{"formula": "AsSi2Ti5", "sg": "I4/mcm", "xc": "DFT (r2SCAN)", "formation energy [eV per atom]": -0.86}